compound & space group & system & functional & HSE06-D4 adsorption energy of CO [eV] \\
\hline
CsSb & P2$_1$2$_1$2$_1$, No. 19 & (011)-oriented surface & the study of adsorption in HSE06+D4 (starting from r²SCAN+rVV10's structures) & -0.32 \\
Hf$_4$ThN$_6$ & Cmcm, No. 63 & (130)-oriented surface & the study of adsorption in HSE06+D4 (starting from r²SCAN's structures) & -1.58 \\
Mn$_2$As$_3$O$_6$Cl & P2/c, No. 13 & (010)-oriented surface & the study of adsorption in HSE06+D4 (starting from r²SCAN's structures) & -0.11 \\
SnZnAsP & I2$_1$2$_1$2$_1$, No. 24 & (110)-oriented surface, slab: large & the study of adsorption in HSE06+D4 (starting from r²SCAN's structures) & -1.11 \\
GaAgP$_2$Se$_6$ & Pbca, No. 61 & (001)-oriented surface & the study of adsorption in HSE06+D4 (starting from r²SCAN+rVV10's structures) & -0.22 \\
Co(SCN)2 & C2/m & (001) surface & the study of adsorption in HSE06+D4 (starting from r²SCAN+rVV10's structures) & -0.13 \\
Gd3GaO6 & Cmc21 & (110) surface & the study of adsorption in HSE06+D4 (starting from r²SCAN+U's structures) & -0.44 \\
NbAgK$_2$S$_4$ & Fddd, No. 70 & (001)-oriented surface & the study of adsorption in HSE06+D4 (starting from r²SCAN+rVV10's structures) & -0.26 \\